Simulation summary

NpSi (No. 11), ε_biax = +1.5% in the (100) plane | HSE | D(E) averaged from about 0.4 eV below to about 0.4 eV above E_F 0.624 states/eV per atom | maximum spin magnetic moment on a single atom 3.662 μ_B
ScMo2AlIn3 (No. 42) | r2SCAN-L | D(E) averaged from about 0.4 eV below to about 0.4 eV above E_F 0.566 states/eV per atom
ordered PtS0.2Se0.8Te (No. 156) | HSE12 | D(E) averaged from about 0.4 eV below to about 0.4 eV above E_F 0.278 states/eV per atom
Y9Al3SO2 (No. 164), ε_[0001] = -0.75%, uniaxial | HISS | D(E) averaged from about 0.4 eV below to about 0.4 eV above E_F 0.564 states/eV per atom
SnV2S6 (C2/m), spins alternating (010) planes | r2SCAN+D3(BJ) (remark: doubtful: the average over energy may be far from the value at the Fermi level itself, and can even change the other way) | D(E) averaged from about 0.4 eV below to about 0.4 eV above E_F 0.484 states/eV per atom
Y2FeCoGe4 (No. 5), ε_biax = +2.25% in the (001) plane | HISS | D(E) averaged from about 0.4 eV below to about 0.4 eV above E_F 0.396 states/eV per atom
Mn6S3SeTe2 (No. 8), using the Zn6S3SeTe2 cell parameters | DFT-LDA (remark: doubtful: the cells may differ in a second way, such as a distortion that only some of them made, so their differences needn't come from the stated change) | D(E) averaged from about 0.4 eV below to about 0.4 eV above E_F 0.896 states/eV per atom | spin polarisation of the electronic states near the Fermi level -28.50 % | maximum spin magnetic moment on a single atom 4.243 μ_B
SrRuFeO6 (P-31m) | GGA-PBEsol (remark: not the ground state) | D(E) averaged from about 0.4 eV below to about 0.4 eV above E_F 0.442 states/eV per atom | spin polarisation of the electronic states near the Fermi level -19.62 % | maximum spin magnetic moment on a single atom 2.127 μ_B